DFT results

VNb3C2N2 [P4/mmm, no. 123] / PET-OMat-S (machine-learned potential) / bulk modulus B_0 285 GPa
MnPd2 [C2/m] / WC (remark: not the ground state) / electronic DOS in a window of about ±0.2 eV centered on the Fermi energy 0.474 states/eV per atom / spin polarization around the Fermi energy -3.87 % / maximum spin magnetic moment on a single atom 4.067 Bohr magnetons [lab value: MnPd2 (orthorhombic, Pnma): ordered moment 4 μB (powder, for Mn, sample with 32 at% Mn, neutron diffraction)]
TaMoIr2 [I-4m2, no. 119] / r²SCAN+rVV10 (remark: doubtful: it includes the strain energy of another functional's geometry) / ΔH_f -0.4 eV/atom
Ta2NbVN4 [Pmm2, no. 25] / r2SCAN / volume 10 Å³/atom
β-LiAl [Fd-3m, no. 227], biaxial ε_∥ = +0.75%, (110) plane / PBEsol / volume 16 Å³/atom
Pb5ZnSe2Te4 [P3m1, no. 156] / HSE06 / volume 41 Å³/atom
GeS2 [Pna21, no. 33] / PBEsol / static dielectric constant ε_0 10
TaV5 [Cmmm, no. 65] / MACE-MPA-0 (machine-learned potential) / ΔH_f 0.0 eV/atom